Computed values

BeGeAs2 (I-42d) was studied in DFT (PBEsol), where its energy of formation equals -0.16 eV per atom. Within DFT (PBEsol), tetragonal K₂MgSnS₄ (I-42m) is found to have an energy of formation of -1.07 eV per atom. trigonal Li₃YAs₂ (P-3m1) was studied in DFT (r2SCAN), where its energy of formation equals -1.19 eV per atom. orthorhombic AuAlS₂ (Pccm) was studied in rVV10, where its energy of formation equals -0.80 eV per atom. Within DFT (r2SCAN), rhombohedral BaRuPb₂O₆ (R-3) is found to have an energy of formation of -1.50 eV per atom. Bi3ScSe3Te3 (R3m) was studied in optB86b-vdW (remark: doubtful: it includes the strain energy of another functional's geometry), where its energy of formation equals -0.55 eV per atom. orthorhombic ZnSbSe (Pmn2₁) was studied in DFT (PBEsol), where its energy of formation equals -0.14 eV per atom. tetragonal ordered Mg₀.₂₅Cd₀.₂₅Hg₀.₅Te (I-42m) was studied in PET-OMAD-S (machine-learned potential), where its energy of formation equals -0.36 eV per atom. Within AM05, monoclinic ordered Rb₀.₅K₀.₅SbF₄ (C2) (remark: doubtful: it includes the strain energy of another functional's geometry) is found to have an energy of formation of -2.51 eV per atom. hexagonal CsNaSe (P-6m2) was studied in AM05, where its energy of formation equals -0.99 eV per atom. Within GAM, monoclinic lanthanum yttrium oxide (LaYO₃) (P2/m) is found to have an energy of formation of -3.04 eV per atom. orthorhombic LaNi₄Sn (Cmmm) was studied in DFT (PBEsol), where its energy of formation equals -0.38 eV per atom. Within vdW-DF-cx, rhombohedral Sc₂Ag₂C (R-3m) (remark: doubtful: it includes the strain energy of another functional's geometry) is found to have an energy of formation of -0.36 eV per atom. When WO2Cl2 (phase not stated) is measured, the formation enthalpy is -187.2 kcal/mol. Within DFT (LDA), orthorhombic tungsten(VI) dichloride dioxide (WO₂Cl₂) (Pmc2₁) is found to have an energy of formation of -1.91 eV per atom. monoclinic Ca₂Zn₃Al (Cm) was studied in r2SCAN+SOC, where its energy of formation equals -0.33 eV per atom. Within r2SCAN+SOC, rhombohedral SrSnF₆ (R-3) is found to have an energy of formation of -3.32 eV per atom. Within PET-OMAD-S (machine-learned potential), Rh2PtAl3 (P4/mmm) is found to have an energy of formation of -1.04 eV per atom. Within DFT (PBEsol), orthorhombic AsInO₃ (Pna2₁) is found to have an energy of formation of -1.37 eV per atom. NaCl2 (I4/mmm) was studied in DFT (PBEsol), where its energy of formation equals -1.23 eV per atom. Within BEEF-vdW, orthorhombic In₂S₂Se (Imm2) is found to have an energy of formation of -0.57 eV per atom. trigonal Hg₂Zn₄S₃Te₃ (P3m1) was studied in SG4, where its energy of formation equals -0.32 eV per atom. Within DFT (PBEsol), tetragonal YNi₂Ga₂C (P4/mmm) is found to have an energy of formation of -0.35 eV per atom. Within SCAN, tetragonal Mo₂IrNi (P4/mmm) (remark: doubtful: it includes the strain energy of another functional's geometry) is found to have an energy of formation of -0.19 eV per atom. Within r2SCAN+D4, triclinic ordered K₀.₅Na₀.₅ICl₂ (P-1) is found to have an energy of formation of -1.29 eV per atom. triclinic LuIn₃O₄F₄ (P1) was studied in DFT (PBEsol), where its energy of formation equals -2.46 eV per atom. Within rMS-RPBEl, tetragonal Ba₂Sr₂Cu (P4/mmm) is found to have an energy of formation of 0.02 eV per atom. Within hybrid DFT (HSE06), rhombohedral ordered PbGeSe₀.₅Te₁.₅ (R-3m) (remark: doubtful: it includes the strain energy of another functional's geometry) is found to have an energy of formation of -0.24 eV per atom. Within DFT (LDA), orthorhombic ordered Mg₀.₄Zn₀.₆O (Imm2) is found to have an energy of formation of -2.07 eV per atom. trigonal ordered Ge₀.₅Si₂.₅C (P3m1) was studied in DFT (LDA), where its energy of formation equals 0.37 eV per atom. Within rev-vdW-DF2, LiIn3Mn4Sn4 (I4mm) (remark: doubtful: it includes the strain energy of another functional's geometry) is found to have an energy of formation of 0.10 eV per atom. orthorhombic Sr₂Cu₂In (Immm) was studied in DFT (PBEsol), where its energy of formation equals -0.18 eV per atom. CaPtSn (P4/nmm) was studied in DFT (PBEsol), where its energy of formation equals -0.77 eV per atom.